First-principles data

We ran HSE06+rVV10 on r2SCAN+rVV10 geometries on single Au atom on freestanding InSe monolayer with one Se vacancy in the top Se layer (where it lands from above, in a periodic sheet of 63 atoms) and found that its ε_HOMO relative to E_vac on the atom's side is -4.90 eV and its LUMO level, with the atom-side vacuum level as zero is -4.17 eV.
When a Sn-on-Si substitution in β-Si3N4 (charge -1, spin 1/2, about Cs symmetry, nucleus: Si with 4 N at 1.67 to 1.76 Å, 3.02 Å from the atom with the most spin, mean of 2 alike) is calculated with r2SCAN on HSE06 geometries (remark: this charge is never the stable one), the site spin magnetisation (Voronoi-cell integration) is 0.006 electrons.
When the gas-phase dissociative ionization e⁻ + GeCl3(OAc) → GeCl3⁺ + OAc + 2 e⁻ is calculated with PBE0-D3(BJ)//ωB97X-D3(BJ) (remark: not checked against measurements), the minimum energy thermochemically required for the reaction at 0 K is 12.03 eV.
We ran HSE06 on an Ag-on-Ga substitution in ZnGaInO4 (space group P2/m) (with its cations ordered, in its lowest form at each charge) (remark: the supercell may bias an open shell's anisotropy; not checked against measurements) and found that its strain derivative of the defect formation energy, dE_f/dε, for biaxial tension in the (001) plane, q = -1, E_F at the VBM is -189 meV/% and its dE_f/dε (uniaxial stress ∥ [100], tensile ε > 0, q = -1, E_F = E_VBM) is -35 meV/%.
When Mo self-diffusion along the Σ11 (113)[1-10] symmetric tilt grain boundary in bcc Mo is calculated with PBEsol (remark: the same calculation in r2SCAN missed its lab check), the v_Mo migration energy, [1-10] direction is 1.15 eV, the v_Mo migration energy, [33-2] direction is 1.15 eV, the E_m^SIA along [1-10] for Mo is 0.87 eV and the E_m^SIA along [33-2] for Mo is 1.08 eV.
When an In atom (with a share of the trapped electrons; neighbours O at 2.12, 2.24, 2.31 and 2.32 Å; nearest metal In at 3.04 Å; 1.41 Å from the defect) at an O vacancy (charge 0; the missing O was bonded to 3 In; nearest metals In at 1.4 Å, In at 2.1 Å, In at 2.4 Å, In at 3.3 Å and In at 3.3 Å) in amorphous In-Zn-O with In:Zn = 2:1 is calculated with HSE06 ΔSCF on r2SCAN geometries (remark: not checked against measurements; a learned potential made the glass), the In 3d core-level binding energy shift relative to the In average in the defect-free film is -0.07 eV.
When the reaction Al(CH3CH(CH2)CH3)2(Cp)* → Al(CH3CH(CH2)CH3)(Cp)* + CH3CH(CH2)CH3* on Al/Ir-terminated IrAl(110) is calculated with rev-vdW-DF2 (remark: this method missed its lab check), the activation energy (E_a) relative to the adsorbed reactant state is 0.44 eV and the apparent activation barrier, referenced to the gas-phase reactant is -2.84 eV.
When a free-standing 0.68 nm thick (112) film of NbAs (space group I41md) (6 atomic layers, unlike faces with the top one Nb-terminated) is calculated with PBEsol on rescaled r2SCAN geometries (remark: not checked against measurements), the energy per atom relative to the bulk crystal at 0 K is 0.669 eV per atom and the excess energy per unit nominal surface area at 0 K is 2.09 J m⁻².
We ran TASK on r2SCAN geometries on Bi-doped 4H-SiC (P6₃mc, 3.0×10²¹ cm⁻³, 6.25% of C sites substituted) (periodic array of neutral dopants, site beside 4 Si (hexagonal), at the undoped r2SCAN lattice, site symmetry 3m, no spin-orbit coupling) (remark: not checked against measurements; another form is close in energy, and other methods may prefer it) and found that its magnetic moment per impurity atom is 0.51 μ_B, its local spin moment m_Bi is 0.12 μ_B and its magnetic moment on the ligands of Bi is 0.07 μ_B.
When Si–N bond cleavage in SiF3-N(SiH3)2 (a silicon nitride cluster model) by OH⁻ with N(CH3)4⁺ in aqueous solution (3 further explicit waters, etchant at 1 mol/L, its parts already together, associative path) is calculated with LC-ωPBE-D3(BJ)/SMD//B3LYP-D4 (remark: this method missed its lab check), the ΔG(separated reactants → reactant complex) at 25 °C is 23.9 kJ/mol, the free energy ΔG of the reaction intermediate referenced to infinitely separated reactants (adduct, 25 °C) is -84.4 kJ/mol, the G(TS2) − ΣG(isolated reactants) for Si–N bond breaking with 2 H transfers at 25 °C is -1.4 kJ/mol and the Gibbs free energy of the product complex relative to the separated reactants at 25 °C is -103.7 kJ/mol.
When surface decomposition of SiFCH3* to SiCH3* + F* on the Si termination of NbSi2(10-12) is calculated with optB88-vdW//rev-vdW-DF2 (remark: the same calculation in rev-vdW-DF2 missed its lab check; the surface itself rearranges), the activation energy (E_a) relative to the adsorbed reactant state is 0.32 eV.
When the gas-phase oxidative addition Ru(C2H5)Cp(CO) + SiH2Cl2 → RuH(SiHCl2)(C2H5)Cp(CO) is calculated with transition-state theory with Eckart tunneling on PBE0-D3(BJ)//ωB97X-D3(BJ) (remark: the same calculation in ωB97M-V missed its lab check on rates; may be far slower at low pressure), the log10 of the bimolecular rate constant in cm³/(molecule·s) at 100 °C (high-pressure limit) is -20.3, the log10 of the bimolecular rate constant in cm³/(molecule·s) at 200 °C (high-pressure limit) is -19.2, the log10 of the bimolecular rate constant in cm³/(molecule·s) at 300 °C (high-pressure limit) is -18.5 and the log10 of the bimolecular rate constant in cm³/(molecule·s) at 400 °C (high-pressure limit) is -17.9.
When Co(0001) with adsorbed CH3N(C)CHCNC is calculated with rev-vdW-DF2, the net Bader charge of the adsorbate is -1.07 e, the adsorption-induced work function shift Δφ for a surface area of 0.85 nm² per adsorbate is -0.98 eV and the largest harmonic frequency of the adsorbed species is 3095 cm-1.
When the reaction O-[C2H6ClSi]* + HfCl4 → O-HfCl3* + [C2H6ClSi]Cl at a full inhibitor layer of dichlorodimethylsilane (bound by SiMe2Cl2 + H* → SiC2H6Cl* + HCl; 2.8 per nm²), less one molecule per cell, on a-SiO2 (4.1 OH/nm²) (1.45 nm² cell, gas at 10 Pa) is calculated with transition-state theory on rev-vdW-DF2//r2SCAN+rVV10 (remark: not checked against measurements; one patch of a glass that a learned potential made; the slab has a lower form; with estimated vibrations), the log10 of the rate constant from the adsorbed state in s⁻¹ at 250 °C is -6.8.
We ran ωB97M(2)//PBE0-D3(BJ) on the gas-phase reaction BEt3 + H2O → BEt2(OH) + C2H6 and found that its 298 K reaction enthalpy is -136.1 kJ/mol.
We ran TASK on a vacant O site with 2 additional H near the a-SiO2/a-InGaZnO4 interface (model #2) (1.2 Å into the amorphous InGaZnO4 from interface 1) (remark: one site in one model; shallow levels aren't counted; the passivant doesn't stay bonded at the defect; the defect moves or rebonds away from this site) and found that its equilibrium charge state over the entire bandgap of amorphous InGaZnO4 is 4 e.